crystal  case  theory  remark  C_Q (e²qQ/h) of ¹⁷O [MHz]  asymmetry η_Q of the quadrupole coupling tensor
amorphous InGaZnO4  O atom (bonded to 3 In and 1 Ga; 3.81 Å from the defect) at interstitial H (charge -1; as H on metal; nearest metals Zn at 1.7 Å, In at 1.9 Å, Zn at 2.4 Å, In at 3.1 Å and Ga at 3.5 Å)  r2SCAN  such values missed their lab check; a learned potential made the glass; usually not the lowest form at this charge  2.29  0.48